Computed values

PtAl2 (Fm-3m, No. 225), free-standing (100) slab, 0.49 nm thick,, 3 atomic layers, both faces Al-terminated / PBEsol on rescaled r²SCAN geometries / g(E_F), electronic density of states per atom at the Fermi level 0.323 states/(eV atom)
Al (Fm-3m, No. 225), Pt randomly substituted for Al, 12.0 per 100 lattice sites / r²SCAN on PBEsol geometries / g(E_F), electronic density of states per atom at the Fermi level 0.34 states/(eV atom)
RuAl (Pm-3m, No. 221), Zr randomly substituted for Al, 2.8 per 100 lattice sites, or 6% of the Al sites / PBEsol / g(E_F), electronic density of states per atom at the Fermi level 0.81 states/(eV atom)
CoSi2 (Fm-3m, No. 225), Cl randomly substituted for Co, 5.8 per 100 lattice sites, or 17% of the Co sites / LDA on PBEsol geometries (remark: many defects may have changed form on relaxing; not fully relaxed) / g(E_F), electronic density of states per atom at the Fermi level 0.23 states/(eV atom)
PtAl (P213, No. 198), free-standing (100) slab, 1.22 nm thick,, 10 atomic layers, both faces Al/Pt-terminated and cut 0.92 Å above the next Al/Pt layer, with 4.2 N atoms/nm² adsorbed in an ordered layer on the top face / PBEsol on rescaled r²SCAN geometries / density of states at the Fermi energy per conductor atom 0.212 states/(eV atom)
Pd2Si (P-62m, No. 189), free-standing wire, 0.96 nm across and running along [2-1-10],, 33 atoms per repeat, as Pd22Si11 / PBEsol on rescaled r²SCAN geometries (remark: partly reconstructed from the ideal cut) / g(E_F), electronic density of states per atom at the Fermi level 0.832 states/(eV atom)
Ru (P63/mmc, No. 194), V randomly substituted for Ru, 3.1 per 100 lattice sites / r²SCAN on PBEsol geometries / g(E_F), electronic density of states per atom at the Fermi level 0.78 states/(eV atom)
NiSi (Pnma, No. 62), Hf randomly substituted for Si, 12.0 per 100 lattice sites, or 24% of the Si sites / LDA on PBEsol geometries (remark: the lattice partly rebuilt itself on relaxing; a cell changed shape, which a film might not allow; not fully relaxed) / g(E_F), electronic density of states per atom at the Fermi level 0.42 states/(eV atom)
Ni3Al (Pm-3m, No. 221), anti-site disordering, long-range order parameter 0.74, where 1 is ordered and 0 random, begun with parallel moments / LDA on PBEsol geometries (remark: any ferromagnetism of this host is weak, and may not be real) / g(E_F), electronic density of states per atom at the Fermi level 1.1 states/(eV atom) / energy per atom relative to the perfect crystal 0.055 eV per atom